PBEsol+SOC gives Fe2Pt7 (P-31m) (uniaxial strain ∥ [0001]: +1.5%) a DOS near E_F (about ±0.2 eV) of 0.972 states/eV per atom, a largest atomic spin magnetic moment of 3.062 μ_B and a maximum absolute site-resolved orbital moment m_orb of 0.100 μ_B.

TASK gives CoNi3Au3In3 (P3m1) a DOS near E_F (about ±0.2 eV) of 0.643 states/eV per atom, a degree of spin polarisation around E_F of -43.68 % and a largest atomic spin magnetic moment of 1.614 μ_B.

HSE06 hybrid DFT gives La2Ni2Au (Cmmm) a DOS near E_F (about ±0.2 eV) of 0.559 states/eV per atom.

DFT (PBEsol) gives Nb6NiPt (Pm-3) a DOS near E_F (about ±0.2 eV) of 1.136 states/eV per atom.

r2SCAN meta-GGA gives Ta5Rh (Cmmm) a DOS near E_F (about ±0.2 eV) of 0.691 states/eV per atom.

r2SCAN meta-GGA gives Ta2Au3 (I4/mmm) (+1% uniaxial strain along [100]) a DOS near E_F (about ±0.2 eV) of 0.560 states/eV per atom, a strain-induced change in total energy of 1.229 meV per atom and a uniaxial stress (tension positive) of 2.210 GPa.

r2SCAN meta-GGA predicts that HfTaV2C4 (C2/m) (+4.5% axial strain along [100] at fixed cross-section) (remark: doubtful: the average over energy may be far from the value at the Fermi level itself, and can even change the other way) has a DOS near E_F (about ±0.2 eV) of 0.414 states/eV per atom.

DFT (PBEsol) predicts that ZrAgGa (P63/mmc) has a DOS near E_F (about ±0.2 eV) of 0.742 states/eV per atom, a Hill shear modulus of 58.18 GPa, an E_VRH of 150.5 GPa, an elastic stiffness coefficient c11 of 231.6 GPa, an elastic stiffness coefficient c12 of 85.95 GPa and an elastic stiffness coefficient c13 of 87.50 GPa.

HSE06 hybrid DFT predicts that AuSi4P2 (C2/m) has a DOS near E_F (about ±0.2 eV) of 0.231 states/eV per atom.

LAK gives Ni6AlTe2 (I4mm) (uniaxial strain ∥ [001]: +3%) a DOS near E_F (about ±0.2 eV) of 0.571 states/eV per atom.

DFT-LDA gives Zr4PSe5 (C2/m) (+1.6% biaxial strain in the (001) plane) a DOS near E_F (about ±0.2 eV) of 0.372 states/eV per atom.

r2SCAN meta-GGA predicts that BaSrCrSnO6 (F-43m) has a DOS near E_F (about ±0.2 eV) of 0.489 states/eV per atom, a degree of spin polarisation around E_F of 100 % and a largest atomic spin magnetic moment of 2.114 μ_B.